Calculated properties

oxidative addition CuCl(g) + SiH2Cl2(g) → Cu(SiH2Cl)Cl2(g)
functional: PBE0-D3(BJ)//ωB97X-D3(BJ)
remark: the same calculation in ωB97M-V missed its lab check on transition metals' reaction enthalpies; a species has a lower, rearranged form; a species is a high-lying triplet, not what would really form
reaction enthalpy at 298 K: 172.2 kJ/mol